DFT results

ωB97M-V//r2SCAN+rVV10 predicts that the reaction O-H* + RuO4 → O-RuO3(OH)* on α-cristobalite SiO2(101) surface with a single-silanol density of 4.9 nm⁻² (supercell area of 1.63 nm²) (remark: r2SCAN+rVV10 missed its lab check on barriers) has an activation barrier from the adsorbed state of 1.51 eV and a ΔE_TS (vs. separated reactants) of 1.09 eV.

ωB97M-V//r2SCAN+rVV10 predicts that the reaction O-Si(SiCl3)Cl2* + H2O → O-Si(SiCl3)Cl(OH)* + HCl (co-reactant's ligand exchange; following O-H* + Si2Cl6 → O-Si(SiCl3)Cl2* + HCl; the grafted Si is bonded to one O of the surface; SiCl3 = trichlorosilyl) on amorphous InGaZnO4 with 6.9 OH per nm² (1.16 nm² cell) (remark: r2SCAN+rVV10 missed its lab check on barriers; one patch of a glass that a learned potential made) has a forward barrier from an intermediate state of 0.84 eV, a relative energy of the transition state (zero = separated reactants) of -0.02 eV, a reverse barrier from an intermediate of 0.62 eV and an overall energy barrier including desorption (largest rise from any state to a later one) of 0.88 eV.

rev-vdW-DF2//r2SCAN+rVV10 predicts that the reaction AlMe3 → C3H8Al* + H* (by C-H scission; AlMe3 = trimethylaluminium) on model native oxide of Cu: Cu2O(100), bridging OH coverage 5.6 per nm² (supercell area of 1.43 nm²) (remark: r2SCAN+rVV10 missed its lab check on barriers; a lower path may exist) has an activation barrier from the adsorbed state of 1.37 eV and a ΔE_TS (vs. separated reactants) of 0.22 eV.

ωB97M-V//r2SCAN+rVV10 gives the reaction N-H* + Ge2H6 → N-GeH2(GeH3)* + H2 on amorphous Si3N4 with 4.3 NH2 and 4.3 NH per nm² (1.16 nm² cell) (remark: r2SCAN+rVV10 missed its lab check on barriers; its edge-sharing tetrahedra may be unusually reactive; one patch of a glass that a learned potential made; the slab has a lower form) an activation barrier from the adsorbed state of 2.05 eV and a ΔE_TS (vs. separated reactants) of 1.48 eV.

HSE06-D3(BJ)//r2SCAN+rVV10 predicts that the reaction SiH2Cl2(g) → SiHCl2* + H* (dissociative adsorption; SiHCl2 goes to the Sn atom and H to the Si atom) at the two atoms of one dimer (bare Si and bare Sn) on clean Si(001)-(2×1) (surface supercell of 2.36 nm²) (remark: r2SCAN+rVV10 missed its lab check on barriers; the saddle covers only part of the step) has an activation energy from the adsorbed state of 0.30 eV and a relative energy of the transition state (zero = separated reactants) of -0.39 eV.

optB88-vdW//r2SCAN+rVV10 predicts that the reaction C2H5O* + H2O → EtOH + OH* at a full inhibitor layer of ethanol (bound by EtOH → C2H5O* + ½ H2; 5.9 per nm²) on clean Mo(110) surface (supercell area of 1.54 nm²) (remark: r2SCAN+rVV10 missed its lab check on layers' densities and losses; a barrierless path may exist; includes a rearrangement of the surface; the reference surface relaxed to a lower form) has an activation barrier from the adsorbed state of 0.02 eV.

optB88-vdW//r2SCAN+rVV10 predicts that the reaction O-H* + RuCpEt(CO)2 → O-Ru(C5H5)(CO)2* + C2H6 (RuCpEt(CO)2 = dicarbonyl(cyclopentadienyl)(ethyl)ruthenium) on amorphous Al2O3 with 7.2 OH per nm² (1.11 nm² cell) (remark: r2SCAN+rVV10 missed its lab check on barriers; includes a surface proton's move; one patch of a glass that a learned potential made; the saddle may be that of another motion; the slab has a lower form) has an activation barrier from the adsorbed state of 1.64 eV.

r2SCAN+rVV10 gives the etch step (*Si)SiCl3 + HF(g) → *SiH + SiCl3F(g) (HF breaking the last Si-Si back bond) on Si(111) whose top-layer Si atoms each carry one H (cell area 1.15 nm²) (remark: this method missed its lab check on barriers) an activation energy from the adsorbed state of 1.80 eV, an apparent activation barrier relative to the separated reactants of 1.58 eV and a reverse activation barrier relative to the adsorbed products of 2.79 eV.

optB88-vdW//r2SCAN+rVV10 predicts that the reaction [C2H3O2]* + MoOF4 → F* + [C2H3O2]MoOF3* at a full inhibitor layer of acetic acid (bound by AcOH → C2H3O2* + ½ H2; 5.6 per nm²) on bare TiN(100) surface (supercell area of 1.78 nm²) (remark: not checked against measurements; its electronic state is in doubt; the adsorbed precursor is ionized, so this holds only at about one per cell) has an activation barrier from the adsorbed state of 0.66 eV.

r2SCAN+rVV10 gives the reaction Si-N + H2 → Si-H + H-N of one molecule with one Si-N bond in a-SiN:H with 20 at.% H (Si44N62H26 model) (at the bond giving the lowest saddle point located) (remark: barely checked against measurements; the glass is a bond-switching model; probably about 0.2 eV too low, to judge by coupled cluster on molecules; the attacked bond doesn't fully break) an energy barrier relative to the most stable pre-reaction complex at the bond of 1.17 eV.

rev-vdW-DF2//r2SCAN+rVV10 predicts that the reaction MoCl5 → MoCl5* (between the inhibitors) at a full inhibitor layer of ethanol (bound by EtOH → C2H5O* + ½ H2; 6.7 per nm²), less one molecule per cell, on bare W(110) (1.48 nm² cell) (remark: not checked against measurements; the adsorbed precursor is ionized, so this holds only at about one per cell; the inhibitors move aside, over an unknown barrier; the reference layer relaxed to a lower form; the top may be a constrained point on the way into the layer) has an activation barrier from the adsorbed state of 0.84 eV.

ωB97M-V//r2SCAN+rVV10 gives the reaction NH2* + butanal → N=C4H8* + H2O on AlN(0001) with three NH2 and one NH3 per four surface Al atoms (supercell area of 1.00 nm²) (remark: r2SCAN+rVV10 missed its lab check on barriers; a higher saddle may lie on the way; a lower path may exist; a lower, reacted state exists; other bonds change too; the polar slab has an unscreened field) an activation barrier from the adsorbed state of 2.25 eV.

HSE06-D3(BJ)//r2SCAN+rVV10 predicts that the reaction Mg(C5H5)2(g) + H* → MgC5H5* + C5H6(g) (exchange with a surface group; the molecule's C atom bonds to the surface group's H atom, and the rest of the molecule stays on the surface) at a surface N atom on Al0.25Ga0.75N(000-1):H (θ_H = 0.75 ML, cell area 1.04 nm²) (remark: not checked against measurements; crowded by its periodic images; one random arrangement of the alloy) has a forward barrier from an intermediate state of 1.53 eV, a relative energy of the transition state (zero = separated reactants) of 0.20 eV and a reverse barrier from an intermediate of 0.73 eV.

ωB97M-V//r2SCAN+rVV10 gives the reaction Ru(dmbd)(CO)2* + H2 → Ru(dmbd)(CO)(H2)* + CO on OH-terminated amorphous HfO2 (6.7 groups/nm²) bearing Ru(dmbd)(CO)2* formed from Ru(dmbd)(CO)3 by CO elimination (supercell area of 1.19 nm²) (remark: not checked against measurements; a higher saddle may lie on the way; one patch of a glass that a learned potential made; the ligand could probably leave far faster unaided; the precursor's own reaction is doubtful; the saddle covers only part of the step) an activation barrier from the adsorbed state of 1.30 eV and a ΔE_TS (vs. separated reactants) of 1.21 eV.

RPBE//r2SCAN+rVV10 predicts that the etch step (*Ge)(*GeCl)(*Si)SiCl + HCl(g) → (*Ge)(*Si)SiCl2 + *GeHCl (HCl breaking the Si-Ge dimer bond) on Si0.5Ge0.5(100)-(2×1) surface, each dimer atom capped by one Cl (cell area 1.22 nm²) (remark: r2SCAN+rVV10 missed its lab check on barriers; one random arrangement of the alloy) has an activation energy from the adsorbed state of 2.18 eV, an apparent activation barrier relative to the separated reactants of 2.23 eV, an energy barrier for the back reaction of 1.43 eV and an overall barrier (largest rise from any state to a later one) of 2.23 eV.

HSE06-D3(BJ)//r2SCAN+rVV10 gives the etch step *NH + HF(g) → F (on 1 Ga) + *NH-H (HF splitting its H-F bond; once the site has reacted with 1 HF) on bare (10-10) surface of GaN (in-plane cell area of 0.99 nm²) (remark: not checked against measurements; a higher saddle may lie on the way) an activation energy from the adsorbed state of 0.97 eV, a transition state energy E_TS referenced to the free reactants of -0.14 eV and an energy barrier for the reverse reaction of 1.19 eV.

HSE06-D3(BJ)//r2SCAN+rVV10 predicts that the reaction O-H* + Si(nPr)(OMe)3 → O-Si(nPr)(OMe)2* + MeOH (Si(nPr)(OMe)3 = trimethoxy(propyl)silane) on hydroxylated monoclinic ZrO2(-111) with 4.5 bridging OH nm⁻² (supercell area of 1.33 nm²) (remark: r2SCAN+rVV10 missed its lab check on barriers; includes a rearrangement of the surface) has an activation barrier from the adsorbed state of 0.53 eV.

RPBE//r2SCAN+rVV10 gives the reaction Sn (second layer) + Ge (top layer) → Sn (top layer) + Ge (second layer) (direct exchange between the top two layers; the two bonded atoms swap places directly, with no adatom or vacancy to help) on clean Ge(001)-(2×1) (surface supercell of 2.56 nm²) (remark: not checked against measurements; a bare dimer is flat rather than buckled in some state; a structure isn't fully relaxed; its electronic state is in doubt) an activation energy of 0.97 eV, an activation energy for the back reaction of 1.20 eV and an overall energy barrier (largest rise from any state to a later one) of 1.02 eV.

rev-vdW-DF2//r2SCAN+rVV10 gives the reaction Ga (second layer) + Si (top layer) → Ga (top layer) + Si (second layer) (direct exchange between the top two layers; the two bonded atoms swap places directly, with no adatom or vacancy to help) on clean strained-Si (001) surface (2×1, −3.0% in-plane strain) (surface supercell of 2.22 nm²) (remark: not checked against measurements) a forward barrier from an intermediate state of 0.72 eV and an activation energy for the back reaction of 1.36 eV.